First-principles data

ferroelectric LiTaO3
functional: DFT (PBEsol)
energy relative to the Cmcm structure: -190.7 meV/atom

orthorhombic Cs3H2F in Immm
functional: r2SCAN+D3(BJ)
energy relative to the Cmcm structure: -1.31 meV/atom

NaCl-type SnSe, initial structure: rock salt
functional: MACE-MPA-0 (machine-learned potential)
remark: doubtful: it includes the strain energy of another functional's geometry
energy relative to the Cmcm structure: -6.38 meV/atom

cubic CaZn in Pm-3m
functional: DFT (PBEsol)
remark: doubtful
energy relative to the Cmcm structure: 18.22 meV/atom

orthorhombic La3Cu in Pnma
functional: BEEF-vdW
remark: doubtful: it includes the strain energy of another functional's geometry
energy relative to the Cmcm structure: 18.27 meV/atom

cubic NaHg in Pm-3m
functional: WC
remark: doubtful: it includes the strain energy of another functional's geometry
energy relative to the Cmcm structure: 16.32 meV/atom

cubic LaGe in F-43m
functional: PET-MAD-S 1.6 (machine-learned potential)
energy relative to the Cmcm structure: 808.7 meV/atom

tetragonal LaBi2 in P4/nmm
functional: SG4
remark: doubtful: it includes the strain energy of another functional's geometry
energy relative to the Cmcm structure: 97.92 meV/atom